DFT results

Crystal  Symmetry  Theory  Remark  net magnetic moment μ [μB/atom]
half-Heusler LuNiSb  -  r2SCAN+rVV10  -  0.00
Be6AsP3  C2  r²SCAN  -  0.00
orthorhombic SrSiOS2  P212121, No. 19  r²SCAN  -  0.00
rhombohedral KLi(NO3)2  R-3, No. 148  r2SCAN+rVV10  -  0.00
trigonal K2Fe2O(BO3)2  P321, No. 150  r²SCAN  -  0.00
CeNiC2  Amm2  GGA-PBE  -  0.00
KCrVF6  Pmmm  r2SCAN+U  -  0.06
tetragonal NaGaO2 (sodium metagallate)  I-42d, No. 122  r²SCAN  -  0.00
tetragonal NaBaFe2O6  P4/mmm, No. 123  r²SCAN  -  0.78
orthorhombic SrGdMoO4  Cmc21, No. 36  r2SCAN+U  -  0.00
hexagonal Y2Tl  P63/mmc, No. 194  r²SCAN  -  0.32
rhombohedral Rh6Al7  R-3m, No. 166  r²SCAN  -  0.00
orthorhombic CONBr  Cmc21, No. 36  r2SCAN+rVV10  -  0.00
orthorhombic MnCrTe2I  Pnma, No. 62  r2SCAN+rVV10  -  0.00
Cs4SbBr  P4/mmm  r2SCAN+rVV10  -  0.00
CoCrTe  F-43m  r²SCAN  -  1.00
wurtzite cadmium(II) telluride  P63mc, No. 186  GGA-PBE  -  0.00
cubic Rb2LiGaBr6  Fm-3m, No. 225  r2SCAN+rVV10  -  0.00
thenardite (anhydrous sodium sulfate)  -  r²SCAN  -  0.00
RbFe2F6  Imma  r²SCAN  the magnetic order is undecided  0.51
orthorhombic Mn2O3(OH)  Ima2, No. 46  r2SCAN+U  -  0.00
cubic CdPd3S4  Pm-3n, No. 223  r²SCAN  -  0.00
orthorhombic LuNiAl2  Cmcm, No. 63  r²SCAN  -  0.00
Rb2As3  Fmmm  r2SCAN+rVV10  -  0.00